Computed values

TPSS gives the (100) surface of Al3As2Sb (Imm2) (10.3 Å film) an EA of 4.5 eV.

DFT-PBEsol gives the (11-20) surface of Zn2STe (R3m) (6.1 Å film) an EA of 3.8 eV.

HSE06@PBE predicts that the CsSbF6(11-20) surface (R-3, rhombohedral) (film 7.6 angstroms in thickness) has an EA of 3.4 eV.

DFT-PBE gives the wurtzite ZnSe(10-10) surface (P6_3mc, hexagonal) (film 7.0 angstroms in thickness) an EA of 3.9 eV. In the lab, ZnSe (F-43m) shows an electron affinity of 4.1 eV.

DFT-r2SCAN predicts that the ordered Ge0.25Si0.75(11-20) surface (R3m, rhombohedral) (7.8 Å layer with hydrogen surface passivation) has an EA of 3.4 eV.

DFT-PBE gives the rhombohedral NbLiO3(11-20) surface (R3c, rhombohedral) (film 5.2 angstroms in thickness) an EA of 3.4 eV. Experimentally, NbLiO3 (R3c) has an electron affinity of 1.5 eV.

DFT-PBE predicts that the phase V Na2SO4(001) surface (film 12.5 angstroms in thickness) has an EA of 2.3 eV.

MS2 predicts that an isolated sheet of ordered Mg0.5Hg0.5I2 (P2_1/m, monoclinic) (2-layer slab) has an EA of 4.3 eV.

HSE06@PBE predicts that an isolated sheet of 4H-SnS2 (1-layer) has an EA of 4.9 eV. As measured, SnS2 (P-3m1) has an electron affinity of 4.24 eV.

HSE06@PBE predicts that the β-SiC(110) surface (9.2 Å layer with hydrogen surface passivation) has an EA of 2.7 eV.

HSEsol gives an isolated sheet of ReTaS4 (Pm, monoclinic) (2-layer slab) (remark: doubtful) an EA of 4.4 eV.

DFT-PBE gives the (11-20) surface of Pb2SSe (R-3m) (8.6 Å film) an EA of 3.4 eV.